CaMg2Bi2 (P-3m1, #164), under biaxial strain of -1.5% in the (0001) plane / DFT-LDA / energy difference ΔE with respect to the unstrained lattice: 4.019 meV/atom / mean in-plane stress σ_∥ (positive = tensile): -1.538 GPa
W2IrPt (Pmm2) / OFR2 / mean atomic volume: 15 A^3/atom
Sr2Rh3Zn (R-3m, #166) / PET-MAD-S 1.6 (machine-learned potential) / mean atomic volume: 19 A^3/atom
ScIn2YN4 (R3m) / GGA-PBEsol (remark: without LO-TO splitting) / top zone-centre optical mode: 589 cm⁻¹
Nb8Mn (I4/mmm, #139) / GGA-PBEsol / elastic stiffness coefficient c33: 280.4 GPa / elastic stiffness coefficient c44: 19.90 GPa / ν (Hill average): 0.421 / polycrystalline longitudinal sound velocity: 5.139 km/s / v_t (polycrystal): 1.896 km/s / Debye temperature derived from elastic moduli: 250.7 K
Pt2PdSn (P4/mmm) / r²SCAN / formation enthalpy: -0.5 eV per atom
Zn6SeTe5 (R3) / r2SCAN+D3(BJ) (remark: doubtful: it includes the strain energy of another functional's geometry) / formation enthalpy: -0.6 eV per atom
Na3AgO2 (Ibam) / MS0 / formation enthalpy: -1.2 eV per atom
MgLu2O4 (Cmce, #64), in the unit cell of MgLa2O4 / HSE / calculated lowest direct bandgap: 4.353 eV
Cs2CdZnP2 (P-6m2) / GGA-PBEsol / G_Hill: 21.62 GPa / modulus of elasticity (Hill average): 53.69 GPa / elastic stiffness coefficient c11: 86.72 GPa / elastic stiffness coefficient c12: 32.17 GPa / elastic stiffness coefficient c13: 9.99 GPa
AsAt3 (R-3), at 3 GPa / HSE06+D3 / relative volume change: -19.12 %
Cs2KAuF6 (Fm-3m, #225) / SCAN (remark: doubtful: a missing or small moment may come from starting with too little spin, or none) / calculated bandgap: 0.0 eV
YPtInAl4 (P4/mmm, #123) / GGA-PBEsol / bulk modulus: 97 GPa
Ca2MgN2 (C2/m, #12), in the unit cell of Ca2MnN2 / r²SCAN (remark: without LO-TO splitting) / top zone-centre optical mode: 687 cm⁻¹
CuAl2-type AgIn2 / HISS / lowest zone-center optical phonon frequency (negative if imaginary): 53.12 cm⁻¹
TiWCoCu (Pmmm, #47), +2% uniaxial strain parallel to [001] / HISS / lowest zone-center optical phonon frequency (negative if imaginary): 118.8 cm⁻¹
K2Li2SnTe4 (Fmm2, #42), under biaxial strain of +1.2% in the (001) plane / mTASK / calculated bandgap: 2.0 eV
Lu2Ge2O7 (C2/m, #12) / r²SCAN (remark: doubtful) / m_h* (harmonic average over directions): 2.749 m₀
SrRu2O6 (P-31m, #162), sheared by +2.25% between the [1-100] and [0001] axes / vdW-DF3-opt2 / energy difference ΔE with respect to the unstrained lattice: 0.893 meV/atom / shear stress σ_s: 0.928 GPa
HfSnO4 (Cmmm, #65), under biaxial strain of -1.5% in the (100) plane / r²SCAN / calculated bandgap: 3.2 eV
ordered Mg0.5Zn0.5S (I-42d, #122) / r²SCAN / formation enthalpy: -1.3 eV per atom
Cd6SSe5 (P3m1) / r2SCAN+D3(BJ) / mean atomic volume: 28 A^3/atom
La2Cr2O3Se2 (I4/mmm, #139) / r²SCAN (remark: not the ground state) / net magnetic moment μ: 0.9 Bohr magnetons per atom
MoTa3 (Immm), at 8 GPa / HSE / calculated bandgap: 0.0 eV
GdVO4 (P4/nbm, #125), -3% [110] uniaxial strain, lateral dimensions fixed / optB86b-vdW+U+SOC / net magnetic moment μ: 1.2 Bohr magnetons per atom
LiHgI3 (C2/m, #12) / r²SCAN / m_h* (harmonic average over directions): 0.569 m₀ / highest Γ-point phonon frequency of the simulation cell: 194.0 cm⁻¹
AgAsO2 (P21/m, #11) / r²SCAN (remark: doubtful: it relaxed to a cell whose proportions differ from the given one's by over 8%) / static ε_r: 16
BaSr2NbSn2O9 (P3m1) / MACE-MPA-0 (machine-learned potential) / formation enthalpy: -2.5 eV per atom
KMgCuS2 (P2/c, #13), sheared by +3% between the [001] and [010] axes / GGA-PBEsol / ε_∞ (isotropic average): 4.480 / directionally averaged long-wavelength refractive index: 2.117
KLu2NbO6 (R3, #146) / GGA-PBEsol / elastic stiffness coefficient c33: 174.1 GPa / elastic stiffness coefficient c44: 48.40 GPa / ν (Hill average): 0.311 / polycrystalline longitudinal sound velocity: 5.310 km/s / v_t (polycrystal): 2.782 km/s / Debye temperature derived from elastic moduli: 385.5 K
CaNbNO2 (I4cm), on the lattice of SrNbNO2 / HSE / average nearest-neighbor distance: 2.014 Å / average Ca-site bond length (8 nearest neighbors): 2.730 Å
ScZr2Al (P4/mmm, #123) / MS2 (remark: doubtful) / average Fermi velocity: 2.381 10⁵ m/s